First-principles data

LiTaO2 in P63/mmc
functional: DFT-PBEsol
elastic Debye temperature: 538.8 K

Rb2NaIrCl6 in P-3m1
functional: DFT-PBEsol
elastic Debye temperature: 146.3 K

Ba2Ga3Ge in P6/mmm
functional: MACE-MPA-0 (machine-learned potential)
elastic Debye temperature: 235.9 K

Ti3Ir2NiIn2Al in Amm2
functional: DFT-PBEsol
elastic Debye temperature: 372.0 K

Zr3PAs in Cmcm
functional: PET-OMat-S (machine-learned potential)
elastic Debye temperature: 325.1 K

Zr2Ru3NiGe3 in Amm2
functional: PET-OMat-S (machine-learned potential)
elastic Debye temperature: 350.1 K

Co8Pt3 in C2/m
functional: PET-OMat-S (machine-learned potential)
elastic Debye temperature: 374.9 K

Sc3Se2S in Immm
functional: DFT-PBEsol
elastic Debye temperature: 398.6 K

CrPd3Pt in Cm
functional: PET-OMat-S (machine-learned potential)
elastic Debye temperature: 307.2 K

ordered Ta0.5Nb0.5NiAl2 in Cm
functional: DFT-PBEsol
elastic Debye temperature: 377.1 K

ordered In0.375Ga0.125Al0.5Sb in Pm
functional: MACE-MPA-0 (machine-learned potential)
elastic Debye temperature: 219.1 K

Ca2IrRhAl in Imm2
functional: DFT-PBEsol
elastic Debye temperature: 301.1 K

Hf2TiGe2 in C2/m
functional: MACE-MPA-0 (machine-learned potential)
elastic Debye temperature: 318.4 K

indium(I) sulfide in P21/m
functional: DFT-PBEsol
elastic Debye temperature: 215.8 K

CaAl4 in Fmmm
functional: DFT-PBEsol
elastic Debye temperature: 282.3 K

ordered ZnSn0.5Si0.5As2 in P1
functional: PET-OMat-S (machine-learned potential)
elastic Debye temperature: 287.9 K

Ru3NiAl6 in Amm2
functional: DFT-PBEsol
elastic Debye temperature: 516.5 K

BaYAg2 in P4/mmm
functional: DFT-PBEsol
elastic Debye temperature: 191.3 K

Rb2Na2MgCd3Bi4 in Fmm2
functional: DFT-r2SCAN
elastic Debye temperature: 125.8 K

BaHfAs2 in C2/m
functional: DFT-PBEsol
elastic Debye temperature: 258.7 K

Li2Pb2S3 in C2/m
functional: PET-MAD-S 1.6 (machine-learned potential)
elastic Debye temperature: 215.5 K

CaMgCu in P21/c
functional: DFT-PBEsol
elastic Debye temperature: 286.6 K

CsCuTiSe3 in P21/m
functional: PET-OMAD-S (machine-learned potential)
elastic Debye temperature: 213.0 K

IrPdPtAgO6 in R3
functional: SevenNet-0 (machine-learned potential)
elastic Debye temperature: 240.6 K